Simulation summary

Formula & Symmetry & Case & Functional & Remark & Result \\
\hline
AuSrAs(11-20) surface & P6$_{3}$/mmc & 4.5 Å film & DFT-LDA & - & CBM depth below vacuum 2.93 eV \\
InTi$_{8}$(001) surface & I4/mmm & 3.9 Å film & HISS & doubtful: it includes the strain energy of another functional's geometry & surface energy γ 1.77 J/m2 \\